DFT results

compound	symmetry	case	theory	result
As<sub>4</sub>GeSe<sub>8</sub>	F-43m	-	r²SCAN	ion-clamped dielectric constant (r²SCAN) 13.83
Li<sub>2</sub>O<sub>3</sub>Si	Cmc2<sub>1</sub>	-	DD-RSH-CAM	calculated bandgap energy 9.85 eV
beta-PbO2	P42/mnm	(110) surface	r2SCAN+U+rVV10	γ<sub>surf</sub> 1.01 J/m^2
Mg2CdS3	Cmc21	(110) surface	r²SCAN	valence band maximum below the vacuum level 6.72 eV